Crystal  Symmetry  System  Method  Remark  Surface energy [J/m2]
SnTi4 (2 1 -1)  P2_1/m  -  r²SCAN  -  1.7
AlAu2Sc (2 1 1)  Fm-3m  -  r²SCAN  -  1.2
cubic Laves phase W2Hf (3 3 1)  -  -  r²SCAN  -  3.4
Fe5Ga2B2  Cmce  (100) surface  r²SCAN  -  1.4
Ag2BaSiS4 (1 0 0)  I-42m  -  r²SCAN  -  0.4
Mg2SeS (1 1 2)  P-4m2  -  r²SCAN  -  0.6
Ba2Sr(BO3)2  C2/m  (11-2) surface  r²SCAN  -  0.5
Nb2NiSr3O9 (01-12)  P-3m1  -  r²SCAN  may be polar  1.5